DFT results

Q: What does HISS give for Ti substituting for Hf (site 1 of 2) in Hf4NbC5 (C2/m) (1 in 12)?
A: The DOS within ~0.4 eV of EF is 0.143 states/eV per atom.

Q: What does DFT-HSE06 give for neutral H in an interstitial position (Hᵢ) in Ni₆InSb (P6̄m2) (24-atom cell)?
A: The DOS within ~0.4 eV of EF is 0.396 states/eV per atom.